Computed values

| formula | symmetry | theory | calculated band gap [eV] |
|---|---|---|---|
| Pb6YLa | Fm-3m, no. 225 | r2SCAN | 0.0 |
| Cd2AlTaO6 | R3 | DD-r2SCANH with spin-orbit coupling | 5.5 |
| AlGaTe2 | Cm, no. 8 | HSE06 | 1.9 |
| YBi22CuAl8O48 | Pm | r2SCANh | 1.7 |
| K4CuCl5 | C2/m | r2SCANh | 4.4 |
| half-Heusler RuNbSb | - | an optimally tuned hybrid with spin-orbit coupling | 0.6 |
| Si2OSeS2 | P-4n2 | HSE06 | 3.5 |
| Ta3Co2OsN | Fd-3m | r2SCAN | 0.0 |